V2Pt3Zn (P4/mmm) by DFT (PBEsol) → compression modulus 241 GPa
Hf3Zr3CoSb2 (P-62m) by MACE-MPA-0 (machine-learned potential) → compression modulus 122 GPa
SrCaAg (I4mm) by optPBE-vdW → compression modulus 24 GPa
Li3AlGa2O6 (C2/m) by SevenNet-0 (machine-learned potential) → compression modulus 125 GPa
Co3PdNi (Cmcm) by DFT (PBEsol) → compression modulus 223 GPa
Fe4Pt5Ni (P4/mmm) by DFT (r2SCAN) → compression modulus 219 GPa
In3Ga3PAs5 (P1) by SevenNet-0 (machine-learned potential) → compression modulus 51 GPa
Hf4TaNb3N4 (I4mm) by MACE-MPA-0 (machine-learned potential) → compression modulus 246 GPa
Cd2Zn3SSe4 (C2) by PET-OMAD-S (machine-learned potential) → compression modulus 60 GPa
MgAs2 (Pna21) by DFT (PBEsol) → compression modulus 45 GPa
Pd2In3Pb (Fmm2) by DFT (r2SCAN) → compression modulus 84 GPa
Mg4ZnSSe4 (P1) by DFT (PBEsol) → compression modulus 53 GPa
MgYScPd3 (I4/mmm) by hybrid DFT (HSE06) → compression modulus 98 GPa
LaScPd2Ga2 (P-3m1) by DFT (PBEsol) → compression modulus 95 GPa
Rb3Tl3Cl2Br4 (Cm) by DFT (PBEsol) → compression modulus 18 GPa
Cd4HgSe5 (I-4m2) by Stillinger-Weber (force field) → compression modulus 53 GPa
Co3Ni2Ag (P-6m2) by DFT (PBEsol) → compression modulus 200 GPa
Ta7Mo (I4/mmm) by EAM (force field) → compression modulus 198 GPa
RbK2OCl (P4/mbm) by DFT (PBEsol) → compression modulus 21 GPa
Mn2Ga2Se5 (P-3m1) by rVV10 (remark: not the ground state) → compression modulus 36 GPa
Li2TlAsSe2S2 (Fmm2) by SevenNet-0 (machine-learned potential) (remark: doubtful: it relaxed to a cell whose proportions differ from the given one's by over 8%) → compression modulus 20 GPa
rutile hafnium oxide (P42/mnm) by PBE0 → compression modulus 227 GPa [measured: HfO2 (PbCl2 type, Pnma): bulk modulus = 340 GPa]
Ta8Ni3Pt (P422) by DFT (PBEsol) → compression modulus 239 GPa
ThNiPb (F-43m) by SevenNet-l3i5 (machine-learned potential) → compression modulus 111 GPa
Cu4ZrS4 (I-42m) by MACE-MPA-0 (machine-learned potential) → compression modulus 69 GPa
Sc6Ga2O (Fm-3m) by DFT-LDA → compression modulus 91 GPa
Fe6PdNi5 (Cmmm) by DFT (PBEsol) → compression modulus 209 GPa
Sc3CuAl2 (P4/mmm) by DFT (PBEsol) → compression modulus 86 GPa
Ta5Mo4 (I4/mmm) by DFT (PBEsol) → compression modulus 239 GPa
MnFe6Ge6 (P6/mmm) by DFT (PBEsol) → compression modulus 177 GPa
MgNi2P2 (I4/mmm) by MACE-MPA-0 (machine-learned potential) → compression modulus 128 GPa
TiMo2TaS8 (P-6m2) by rVV10 → compression modulus 55 GPa